Within HISS+SOC, NbV₂Ge (Ama2, no. 40) (on the lattice of NbV2Si) is found to have an electronic DOS in a window of about ±0.2 eV centered on the Fermi energy of 0.592 states/eV per atom.

Within optB86b-vdW, ZnNbF₆ (Fm-3m, no. 225) (-1.5% biaxial strain in the (001) plane) (remark: doubtful: the average over energy may be far from the value at the Fermi level itself, and can even change the other way) is found to have an electronic DOS in a window of about ±0.2 eV centered on the Fermi energy of 1.841 states/eV per atom.

Nb₆MoRu (I4/mmm, no. 139) (+3.6% shear strain between [110] and [001]) was studied in r2SCAN, where its electronic DOS in a window of about ±0.2 eV centered on the Fermi energy equals 0.628 states/eV per atom, its strain energy per atom equals 4.408 meV atom⁻¹ and its shear stress τ equals 2.507 GPa.

Zr₃TaC₂N₂ (R-3m, no. 166) (+2% biaxial strain in the (0001) plane, other dimensions held) was studied in r2SCAN, where its electronic DOS in a window of about ±0.2 eV centered on the Fermi energy equals 0.300 states/eV per atom, its strain energy per atom equals 18.22 meV atom⁻¹ and its mean biaxial stress (tension positive) equals 11.76 GPa.

Zr₃AlC (Pm-3m, no. 221) (-0.5% biaxial strain in the (001) plane) was studied in r2SCAN, where its electronic DOS in a window of about ±0.2 eV centered on the Fermi energy equals 0.418 states/eV per atom, its strain energy per atom equals 0.939 meV atom⁻¹ and its mean biaxial stress (tension positive) equals -1.647 GPa.

Within HISS, Al₂TaC₂ (Immm, no. 71) (at 3 GPa) is found to have an electronic DOS in a window of about ±0.2 eV centered on the Fermi energy of 0.214 states/eV per atom.

Sc₄P₃S (Cmmm, no. 65) (+0.8% biaxial strain in the (100) plane) was studied in LDA, where its electronic DOS in a window of about ±0.2 eV centered on the Fermi energy equals 0.214 states/eV per atom, its strain energy per atom equals 1.612 meV atom⁻¹ and its mean biaxial stress (tension positive) equals 1.806 GPa.

Within PBEsol, Ti₂Co₃Al (P4/mmm, no. 123) (-1.5% biaxial strain in the (001) plane) is found to have an electronic DOS in a window of about ±0.2 eV centered on the Fermi energy of 0.862 states/eV per atom, a spin polarization around the Fermi energy of 12.69 %, a largest on-site spin moment of 0.787 μ_B, a MCA energy (positive for easy-axis anisotropy) of -0.005 meV atom⁻¹, a K_MCA (> 0 for an easy axis) of -0.066 MJ/m³ and an orbital contribution to the magnetic moment of the most magnetic element of 0.017 μ_B.